## low-density a-InGaZnO4 (ρ = 5.24 g/cm³), Ga atom (neighbours O at 1.92, 1.94 and 1.96 Å; nearest metal Zn at 3.09 Å; 1.81 Å from the defect) with the most spin in its sphere at an O vacancy holding one H (charge 0; as H on metal; the missing O was bonded to 2 Ga and 1 Zn; nearest metals Ga at 1.8 Å, Ga at 2.0 Å, Zn at 2.3 Å, In at 3.4 Å and In at 3.9 Å)
r²SCAN results
remark: not checked against measurements; a learned potential made the glass; it may ionize in a larger cell; this method's Ga and In couplings were 30 to 70% too small in two measured radicals; the isotropic part lacks core polarization; this form is never the stable one in HSE06
isotropic ⁶⁹Ga hyperfine interaction A_iso: 3969 MHz
⁶⁹Ga principal hyperfine coupling (smallest in magnitude): 3903 MHz
principal ⁶⁹Ga HFCC (middle in magnitude): 3906 MHz
largest-magnitude principal value of the ⁶⁹Ga hyperfine tensor: 4097 MHz

## glassy Ga2O3, metal with the most spin at an O vacancy holding one H (charge 0; with one electron trapped on metals)
LAK on r2SCAN geometries results
remark: not checked against measurements; a learned potential made the glass; the isotropic part lacks core polarization; such forms are almost never the stable ones; some sites may ionize in a larger cell
isotropic ⁶⁹Ga hyperfine coupling (mean over 23 sites where that is Ga): 2683 MHz
isotropic ⁶⁹Ga hyperfine coupling (lowest of 23 sites where that is Ga): 1002 MHz
isotropic ⁶⁹Ga hyperfine coupling (highest of 23 sites where that is Ga): 4836 MHz
scatter (1σ) of the isotropic ⁶⁹Ga hyperfine coupling (over 23 sites where that is Ga): 1156 MHz
isotropic ⁶⁹Ga hyperfine coupling (mean over the 11 sites where it's bonded to 3 O): 2613 MHz
isotropic ⁶⁹Ga hyperfine coupling (mean over the 5 sites where it's bonded to 3 O and 1 H): 2963 MHz